{"formula": "orthorhombic BaMgF4(010)/tetragonal AgAlS2(101)", "xc": "r2SCAN+rVV10 with HSE06 band edges", "valence band offset of BaMgF4 with respect to AgAlS2 [eV]": -3.90, "conduction band offset of BaMgF4 with respect to AgAlS2 [eV]": 2.38}
{"formula": "rhombohedral BaSnF6(01-12)/cubic CdSe(110)", "xc": "r2SCAN+rVV10 with HSE06 band edges", "valence band offset of BaSnF6 with respect to CdSe [eV]": -4.50, "conduction band offset of BaSnF6 with respect to CdSe [eV]": 1.86}
{"formula": "tetragonal Ba2SnO4(001)/SiC(100) [F-43m], lattice match 2", "xc": "r2SCAN+rVV10 with HSE06 band edges", "valence band offset of Ba2SnO4 with respect to SiC [eV]": -2.91, "conduction band offset of Ba2SnO4 with respect to SiC [eV]": -0.715}
{"formula": "tetragonal Rb2CaH4(001)/monoclinic Te2O5(001)", "xc": "r2SCAN+rVV10 with HSE06 band edges", "valence band offset of Rb2CaH4 with respect to Te2O5 [eV]": 0.736, "conduction band offset of Rb2CaH4 with respect to Te2O5 [eV]": 1.83}
{"formula": "tetragonal K2PtCl4(100)/trigonal MgI2(0001)", "xc": "r2SCAN+rVV10 with HSE06 band edges", "valence band offset of K2PtCl4 with respect to MgI2 [eV]": 1.21, "conduction band offset of K2PtCl4 with respect to MgI2 [eV]": 0.141}
{"formula": "F-43m ZnTe(110) on Fm-3m KCl(100)", "xc": "r2SCAN+rVV10 with HSE06 band edges", "valence band offset of ZnTe with respect to KCl [eV]": 2.90, "conduction band offset of ZnTe with respect to KCl [eV]": -1.66}
{"formula": "ε-GaSe(0001)/rhombohedral NaScO2(0001)", "xc": "r2SCAN+rVV10 with HSE06 band edges", "valence band offset of GaSe with respect to NaScO2 [eV]": -0.826, "conduction band offset of GaSe with respect to NaScO2 [eV]": -4.83}
{"formula": "F-43m ScNiSb(100) on Fm-3m SrS(100)", "xc": "r2SCAN+rVV10 with HSE06 band edges", "valence band offset of ScNiSb with respect to SrS [eV]": 3.17, "conduction band offset of ScNiSb with respect to SrS [eV]": 0.113}
{"formula": "rhombohedral Bi2GeTe4(0001)/rhombohedral Bi2Te3(0001)", "xc": "r2SCAN+rVV10 with HSE06 band edges", "valence band offset of Bi2GeTe4 with respect to Bi2Te3 [eV]": 0.218, "conduction band offset of Bi2GeTe4 with respect to Bi2Te3 [eV]": 0.299}
{"formula": "cubic GaN(110)/orthorhombic In4Te3(010)", "xc": "r2SCAN+rVV10 with HSE06 band edges", "valence band offset of GaN with respect to In4Te3 [eV]": -1.54, "conduction band offset of GaN with respect to In4Te3 [eV]": 0.998}
{"formula": "Pbam PbZrO3(001) on I-4 ZnGa2Te4(001), fit 2", "xc": "r2SCAN+rVV10 with HSE06 band edges", "valence band offset of PbZrO3 with respect to ZnGa2Te4 [eV]": -1.25, "conduction band offset of PbZrO3 with respect to ZnGa2Te4 [eV]": 0.746}
{"formula": "Fm-3m BaF2(111) on P63/mmc MoSe2(0001)", "xc": "r2SCAN+rVV10 with HSE06 band edges", "valence band offset of BaF2 with respect to MoSe2 [eV]": -3.57, "conduction band offset of BaF2 with respect to MoSe2 [eV]": 3.86}
{"formula": "cubic RbBr(110)/cubic Ba2MgWO6(110)", "xc": "r2SCAN+rVV10 with HSE06 band edges", "valence band offset of RbBr with respect to Ba2MgWO6 [eV]": -0.732, "conduction band offset of RbBr with respect to Ba2MgWO6 [eV]": 0.339}
{"formula": "orthorhombic Ba2ZnSb2(010)/HfO2(010) [Pbca]", "xc": "r2SCAN+rVV10 with HSE06 band edges", "valence band offset of Ba2ZnSb2 with respect to HfO2 [eV]": 4.44, "conduction band offset of Ba2ZnSb2 with respect to HfO2 [eV]": -0.958}
{"formula": "P63/mmc WS2(0001) on Pmn21 AgCd2GaS4(110)", "xc": "r2SCAN+rVV10 with HSE06 band edges", "valence band offset of WS2 with respect to AgCd2GaS4 [eV]": 0.934, "conduction band offset of WS2 with respect to AgCd2GaS4 [eV]": 0.212}
{"formula": "α-CaF2(111)/cubic ZnS(111)A, lattice match 2", "xc": "r2SCAN+rVV10 with HSE06 band edges", "valence band offset of CaF2 with respect to ZnS [eV]": -4.58, "conduction band offset of CaF2 with respect to ZnS [eV]": 1.51}
{"formula": "SiO2(001) [P41212]/corundum-type Cr2O3(10-11), lattice match 2", "xc": "r2SCAN+rVV10 with HSE06 band edges", "valence band offset of SiO2 with respect to Cr2O3 [eV]": -1.64, "conduction band offset of SiO2 with respect to Cr2O3 [eV]": 1.37}
{"formula": "rhombohedral NaRhO2(0001)/trigonal MgCl2(0001)", "xc": "r2SCAN+rVV10 with HSE06 band edges", "valence band offset of NaRhO2 with respect to MgCl2 [eV]": 5.93, "conduction band offset of NaRhO2 with respect to MgCl2 [eV]": 2.18}
{"formula": "rhombohedral NaHF2(01-12)/hexagonal WSe2(0001)", "xc": "r2SCAN+rVV10 with HSE06 band edges", "valence band offset of NaHF2 with respect to WSe2 [eV]": -4.78, "conduction band offset of NaHF2 with respect to WSe2 [eV]": 3.22}
{"formula": "monoclinic Zn3Mo2O9(001)/hexagonal CdSe(11-20)", "xc": "r2SCAN+rVV10 with HSE06 band edges", "valence band offset of Zn3Mo2O9 with respect to CdSe [eV]": -1.32, "conduction band offset of Zn3Mo2O9 with respect to CdSe [eV]": 1.63}
{"formula": "orthorhombic AlInN2(100) [wurtzite (11-20)]/rhombohedral CdCN2(11-20)", "xc": "r2SCAN+rVV10 with HSE06 band edges", "valence band offset of AlInN2 with respect to CdCN2 [eV]": 0.882, "conduction band offset of AlInN2 with respect to CdCN2 [eV]": -0.200}
{"formula": "P-3m1 ZrS2(0001) on Pnma GeSe(100)", "xc": "r2SCAN+rVV10 with HSE06 band edges", "valence band offset of ZrS2 with respect to GeSe [eV]": -1.14, "conduction band offset of ZrS2 with respect to GeSe [eV]": -0.804}
{"formula": "hexagonal SrAs(10-10)/tetragonal CuGaS2(103)", "xc": "r2SCAN+rVV10 with HSE06 band edges", "valence band offset of SrAs with respect to CuGaS2 [eV]": 0.263, "conduction band offset of SrAs with respect to CuGaS2 [eV]": -1.35}
{"formula": "orthorhombic Zn2SnO4(010) [spinel (110)]/cubic InAs(110)", "xc": "r2SCAN+rVV10 with HSE06 band edges", "valence band offset of Zn2SnO4 with respect to InAs [eV]": -2.00, "conduction band offset of Zn2SnO4 with respect to InAs [eV]": 0.522}
{"formula": "F-43m CdSe(100) on P212121 As2O5(100)", "xc": "r2SCAN+rVV10 with HSE06 band edges", "valence band offset of CdSe with respect to As2O5 [eV]": 1.55, "conduction band offset of CdSe with respect to As2O5 [eV]": -0.854}
{"formula": "cubic Na2Se(111)/hexagonal MoTe2(0001), lattice match 2", "xc": "r2SCAN+rVV10 with HSE06 band edges", "valence band offset of Na2Se with respect to MoTe2 [eV]": 0.00557, "conduction band offset of Na2Se with respect to MoTe2 [eV]": 1.74}
{"formula": "F-43m ZnS(111)A on P41212 TeO2(110)", "xc": "r2SCAN+rVV10 with HSE06 band edges", "valence band offset of ZnS with respect to TeO2 [eV]": -0.428, "conduction band offset of ZnS with respect to TeO2 [eV]": -1.15}
{"formula": "Im-3 IrAs3(110) on F-43m CuI(110)", "xc": "r2SCAN+rVV10 with HSE06 band edges", "valence band offset of IrAs3 with respect to CuI [eV]": 0.962, "conduction band offset of IrAs3 with respect to CuI [eV]": -0.865}
{"formula": "rhombohedral KLaO2(10-14)/rhombohedral Al2O3(11-23)", "xc": "r2SCAN+rVV10 with HSE06 band edges", "valence band offset of KLaO2 with respect to Al2O3 [eV]": 0.898, "conduction band offset of KLaO2 with respect to Al2O3 [eV]": -2.17}
{"formula": "cubic BaO(100)/hexagonal WSe2(0001)", "xc": "r2SCAN+rVV10 with HSE06 band edges", "valence band offset of BaO with respect to WSe2 [eV]": 0.218, "conduction band offset of BaO with respect to WSe2 [eV]": 2.03}
{"formula": "I41/a ZrGeO4(001) on Fm-3m BaTe(100)", "xc": "r2SCAN+rVV10 with HSE06 band edges", "valence band offset of ZrGeO4 with respect to BaTe [eV]": -3.39, "conduction band offset of ZrGeO4 with respect to BaTe [eV]": 0.392}
{"formula": "rhombohedral ZnSnF6(01-12)/hexagonal ZnO(11-20)", "xc": "r2SCAN+rVV10 with HSE06 band edges", "valence band offset of ZnSnF6 with respect to ZnO [eV]": -2.38, "conduction band offset of ZnSnF6 with respect to ZnO [eV]": 1.42}